Simulation summary

At the transition-state theory on optB88-vdW//r2SCAN+rVV10 level, the reaction Mo(cht)(CO)3 → Mo(cht)(CO)2* + CO* (and then CO leaves to the gas; Mo(cht)(CO)3 = tricarbonyl(cycloheptatriene)molybdenum) at a full inhibitor layer of ethanol (bound by EtOH → C2H5O* + ½ H2; 6.7 per nm²) on bare TiN(100) (1.78 nm² cell, gas at 10 Pa) (remark: not checked against measurements; a higher saddle may lie on the way; from a constrained structure, not a true saddle; with estimated vibrations) shows a log10 of the reverse rate constant in s⁻¹ (250 °C) of 6.1 and a log10 of the reaction probability per collision (250 °C) of -24.3.
According to transition-state theory on rev-vdW-DF2//r2SCAN+rVV10, the reaction HfCp(NMe2)3 → C11H22HfN3* + H* (by C-H scission; HfCp(NMe2)3 = (cyclopentadienyl)tris(dimethylamido)hafnium) at a full inhibitor layer of aniline (bound by aniline → C6H6N* + ½ H2; 2.7 per nm²), less one molecule per cell, on bare W(110) surface (1.48 nm² cell, gas at 10 Pa) (remark: not checked against measurements; an unconfirmed saddle; with estimated vibrations) has a log10 of the reverse rate constant in s⁻¹ (250 °C) of 2.4 and a log10 of the reaction probability per collision (250 °C) of -3.2.
According to transition-state theory on r2SCAN+rVV10, the reaction O-H* + MoF6 → O-MoF5* + HF on Si0.5Ge0.5(100) surface with each dimer's Si bearing OH and its Ge bearing H, on alternate sides of the dimer row (1.22 nm² cell, gas at 10 Pa) (remark: this method missed its lab check on sticking probabilities; one random arrangement of the alloy) has a log10 of the reverse rate constant in s⁻¹ (250 °C) of 5.0 and a log10 of the reaction probability per collision (250 °C) of -0.4.
According to transition-state theory on optB88-vdW//r2SCAN+rVV10, the reaction Ru(EtCp)2 → C14H17Ru* + H* (by C-H scission; Ru(EtCp)2 = bis(ethylcyclopentadienyl)ruthenium) at a full inhibitor layer of bis(dimethylamino)dimethylsilane (bound by SiMe2(NMe2)2 + H* → SiC4H12N* + C2H7N; 2.0 per nm²), less one molecule per cell, on amorphous MoO3 with 4.1 OH/nm² (model of the native oxide on Mo) (1.46 nm² cell, gas at 10 Pa) (remark: not checked against measurements; from a constrained structure, not a true saddle; one patch of a glass that a learned potential made; with estimated vibrations) has a log10 of the reverse rate constant in s⁻¹ (250 °C) of 6.1.
According to transition-state theory on HSE06-D3(BJ)//r2SCAN+rVV10, the reaction Hf(NMe2)4 → Hf(NMe2)3* + NMe2* (Hf(NMe2)4 = tetrakis(dimethylamido)hafnium) at a full inhibitor layer of aniline (bound by aniline → C6H6N* + H*; 1.7 per nm²), less one molecule per cell, on clean amorphous HfO2 (1.19 nm² cell, gas at 10 Pa) (remark: not checked against measurements; from a constrained structure, not a true saddle; one patch of a glass that a learned potential made; other bonds change too; the constraint may raise the top; the reference layer relaxed to a lower form; with estimated vibrations) has a log10 of the reverse rate constant in s⁻¹ (250 °C) of -6.4.
At the transition-state theory on ωB97M-V//r2SCAN+rVV10 level, the reaction O-H* + Hf(OtBu)4 → O-Hf(OtBu)3* + tBuOH (Hf(OtBu)4 = tetrakis(tert-butoxo)hafnium) on a-InGaZnO4 with an OH site density of 6.9 sites/nm² (2.33 nm² cell, gas at 10 Pa) (remark: r2SCAN+rVV10 missed its lab check on sticking probabilities; one patch of a glass that a learned potential made; the slab has a lower form) shows a log10 of the reverse rate constant in s⁻¹ (250 °C) of 11.9 and a log10 of the reaction probability per collision (250 °C) of 0.0.
According to transition-state theory on rev-vdW-DF2//r2SCAN+rVV10, the reaction O-H* + NiCp2 → O-Ni(C5H5)* + CpH (NiCp2 = bis(cyclopentadienyl)nickel) on a-SiO2 with an OH site density of 4.1 sites/nm² (1.45 nm² cell, gas at 10 Pa) (remark: this method missed its lab check on sticking probabilities; its electronic state is in doubt; one patch of a glass that a learned potential made; the reference surface relaxed to a lower form; the slab has a lower form) has a log10 of the reverse rate constant in s⁻¹ (250 °C) of 8.0.
According to transition-state theory on r2SCAN+rVV10, the reaction HfCp2Cl2 → Hf(C5H5)2Cl* + Cl* (HfCp2Cl2 = dichlorobis(cyclopentadienyl)hafnium) on pristine cubic TaN(100), distorted (1.54 nm² cell, gas at 10 Pa) (remark: this method missed its lab check on sticking probabilities; a structure isn't fully relaxed; the ideal slab's distortion is peculiar to this cell) has a log10 of the reverse rate constant in s⁻¹ (250 °C) of 7.0.
According to transition-state theory on rev-vdW-DF2//r2SCAN+rVV10, the reaction C12H28NSi* + H2 → SiMe2(nOct)(NMe2) + H* at a full inhibitor layer of (dimethylamino)dimethyl(octyl)silane (bound by SiMe2(nOct)(NMe2) → SiC12H28N* + ½ H2; 1.3 per nm²) on bare Cu(111) surface (1.48 nm² cell, gas at 10 Pa) (remark: r2SCAN+rVV10 missed its lab check on layers' densities and losses; crowded by its periodic images) has a log10 of the reverse rate constant in s⁻¹ (250 °C) of -0.1 and a log10 of the reaction probability per collision (250 °C) of -7.4.
According to transition-state theory on r2SCAN+rVV10, the reaction Ru(tmm)(CO)3 → RuC7H6O3* (in which the surface's O-H bond parts; Ru(tmm)(CO)3 = tricarbonyl(trimethylenemethane)ruthenium) at a full inhibitor layer of aniline (bound by aniline + OH* → C6H6N* + H2O; 3.3 per nm²) on hexagonal-phase La2O3(0001) hydroxylated to 10.0 OH groups/nm² (1.20 nm² cell, gas at 10 Pa) (remark: not checked against measurements; includes a rearrangement of the surface; other bonds change too; the inhibitors move aside, over an unknown barrier; the slab has a lower form; the surface has many forms, and lower ones may exist; with estimated vibrations) has a log10 of the reverse rate constant in s⁻¹ (250 °C) of -2.6.
At the transition-state theory on rev-vdW-DF2//r2SCAN+rVV10 level, the reaction MoO2Cl2 → MoOCl2* + O* at a full inhibitor layer of hexanethiol (bound by HexSH → C6H13S* + ½ H2; 5.9 per nm²), less one molecule per cell, on bare Mo(110) surface (1.54 nm² cell, gas at 10 Pa) (remark: not checked against measurements; from a constrained structure, not a true saddle; the inhibitors move aside, over an unknown barrier; the reference layer relaxed to a lower form; the top may be a constrained point on the way into the layer; with estimated vibrations) shows a log10 of the reverse rate constant in s⁻¹ (400 °C) of -13.3 and a log10 of the reaction probability per collision (400 °C) of -5.0.
At the transition-state theory on optB88-vdW//r2SCAN+rVV10 level, the reaction Hf(NMe2)4 → C8H23HfN4* + H* (by C-H scission; Hf(NMe2)4 = tetrakis(dimethylamido)hafnium) at a full inhibitor layer of (dimethylamino)trimethylsilane (bound by SiMe3(NMe2) → SiC5H14N* + ½ H2; 2.2 per nm²), less one molecule per cell, on bare Ru(10-10) surface (0.92 nm² cell, gas at 10 Pa) (remark: not checked against measurements; its electronic state is in doubt; r2SCAN+rVV10's magnetism here may be an artefact; with estimated vibrations) shows a log10 of the reverse rate constant in s⁻¹ (250 °C) of 4.7 and a log10 of the reaction probability per collision (250 °C) of -2.1.
According to transition-state theory on ωB97M-V//r2SCAN+rVV10, the reaction Ru(PhEt)(Et-chd) → Ru(PhEt)* + Et-chd (Ru(PhEt)(Et-chd) = (1-ethyl-1,4-cyclohexadiene)(ethylbenzene)ruthenium) on clean amorphous Al2O3 (1.11 nm² cell, gas at 10 Pa) (remark: r2SCAN+rVV10 missed its lab check on sticking probabilities; a higher saddle may lie on the way; a lower path may exist; crowded by its periodic images; one patch of a glass that a learned potential made; the saddle may be that of another motion) has a log10 of the reverse rate constant in s⁻¹ (250 °C) of 4.8 and a log10 of the reaction probability per collision (250 °C) of -2.5.
According to transition-state theory on ωB97M-V//r2SCAN+rVV10, the reaction MoH(MeCp)(CO)(NO)* + H2 → MoH2(CO)(NO)* + MeCpH on Si(100)-(2×1), with one H on each dimer atom, carrying the product of Mo(MeCp)(CO)2(NO) → Mo(MeCp)(CO)(NO)* + CO (1.18 nm² cell, gas at 10 Pa) (remark: not checked against measurements; a lower path may exist; other bonds change too) has a log10 of the reverse rate constant in s⁻¹ (250 °C) of 12.1.
At the transition-state theory on optB88-vdW//r2SCAN+rVV10 level, the reaction CoCp2 → C10H9Co* + H* (by C-H scission; CoCp2 = bis(cyclopentadienyl)cobalt) at a full inhibitor layer of acetic acid (bound by AcOH → C2H3O2* + ½ H2; 6.8 per nm²), less one molecule per cell, on bare Co(0001) surface (1.47 nm² cell, gas at 10 Pa) (remark: not checked against measurements; the inhibitors move aside, over an unknown barrier; with estimated vibrations) shows a log10 of the reverse rate constant in s⁻¹ (250 °C) of 8.7 and a log10 of the reaction probability per collision (250 °C) of -9.1.
According to transition-state theory on rev-vdW-DF2//r2SCAN+rVV10, the reaction [C4H9O3P]H* + MoCl5 → [C4H9O3P]MoCl4* + HCl at a full inhibitor layer of butylphosphonic acid (bound by BuPO3H2 → PC4H10O3* + H*; 2.8 per nm²) on (0001) surface of wurtzite CoO bearing 5.7 bridging OH groups per square nanometre, representing cobalt native oxide (1.40 nm² cell, gas at 10 Pa) (remark: not checked against measurements; a chelated product may be lower; an unconfirmed saddle; its electronic state is in doubt; this method nearly closes the oxide's gap; with estimated vibrations) has a log10 of the reverse rate constant in s⁻¹ (400 °C) of 12.8.